Computed values

crystal & symmetry & case & theory & remark & result \\
\hline
monoclinic digallium triselenide & - & germanium at the gallium position (GeGa) (site 2 of 2), substituted fraction x = 1/12 & DFT (PBE) & - & cell parameter a 6.829 Å; cell parameter along the b axis 12.04 Å; cell parameter along the c axis 6.832 Å; avg. dopant–NN distance (4 neighbors) 2.578 Å; relative variation of the volume per atom 0.985 % \\
η-AuSn4 & Ccce & (110) surface, 8.5 Å film & DFT (PBEsol) & doubtful & electronic DOS in a window of about ±0.2 eV centered on the Fermi energy 0.436 states/eV per atom \\
α-gallia & R$\bar{3}$c & silicon at the gallium position (SiGa), substituted fraction x = 1/16 & DFT (PBE) & - & cell parameter a 5.063 Å; cell parameter along the c axis 13.65 Å; avg. dopant–NN distance (6 neighbors) 1.850 Å; relative variation of the volume per atom 0.268 % \\
TiNiSi (100) & P4/nmm & 5.4 Å thick layer & DFT-LDA & doubtful: it includes the strain energy of another functional's geometry & surface energy 2.90 J/m² \\